| formula | space group | system | method | theoretical band gap E$_g$ [eV] |
|---|---|---|---|---|
| NaS | P-62m | at 6 GPa | r²SCAN | 1.1 |